DFT results

Ga2AlB2As5 (R3m) by DFT-HSE06 -> calculated direct band gap 0.839 eV
Li2MnZrSe4 (P2/m), AFM, alternating (010) planes by SOGGA -> highest spin magnetic moment among all atomic sites 4.184 μ_B
MnCoNi14 (Amm2), -2.4% strain applied along the [010] axis by DFT-HSE06 -> DOS near EF (about ±0.4 eV) 0.305 states/eV per atom, spin polarisation near the Fermi level -26.11 %, highest spin magnetic moment among all atomic sites 3.808 μ_B
Lu2C (R-3m), on the lattice of Y2C by DFT-PBEsol -> compression modulus 45 GPa
Mg2V3O8 (C2/m), biaxial ε∥ = +3%, (001) plane by MACE-MPA-0 (machine-learned potential) -> elastic strain energy 7.102 meV/atom, ⟨σ∥⟩ (tension positive) 3.474 GPa
Y2OsPt3Si4 (P-4m2), +1.2% biaxial strain in the (001) plane by r2SCAN-L -> DOS near EF (about ±0.2 eV) 0.301 states/eV per atom
zinc-blende BeSe, biaxial ε∥ = -3%, (111) plane by DD-PBE0 -> calculated direct band gap 5.250 eV; vs lab value: unstrained BeSe (zincblende, F-43m): smallest direct gap 5.5 eV (direct gap at zone centre)
Cu2HgSiSeTe3 (P1) by PET-MAD-S 1.6 (machine-learned potential) -> total energy minus that of the Cm configuration in which 67% of pairs are unlike 21.27 meV/atom
YCuSTe (R-3m) by DFT-r2SCAN -> ΔHf -1.32 eV/atom
NbV2W9 (Immm), sheared by +5.4% between the [010] and [001] axes by DFT-HSE06 -> calculated band-gap energy 0.00 eV
TaAs (I41md), +2% strain applied along the [100] axis by HISS -> elastic strain energy 5.053 meV/atom, uniaxial tensile stress (negative in compression) 4.876 GPa
NbW3S7Te (P3m1) by r2SCAN+D3(BJ) -> ΔHf -0.92 eV/atom
rhombohedral KNbO3 (R3m), biaxial ε∥ = +2%, (10-10) plane by GW (G0W0@LDA) -> calculated band-gap energy 3.71 eV
Na2Ta2Se3S (P3m1), biaxial ε∥ = -1%, (0001) plane by DFT-PBEsol -> volume 18.9 Å³/atom
KYbBr3 (Pm-3m), biaxially strained by +1.5% in the (111) plane, cell otherwise fixed by DFT-r2SCAN (remark: doubtful) -> hole effective mass mh* harmonically averaged over directions 1.412 m0
Hf2Nb2WC5 (R3m) by TM -> DOS near EF (about ±0.4 eV) 0.290 states/eV per atom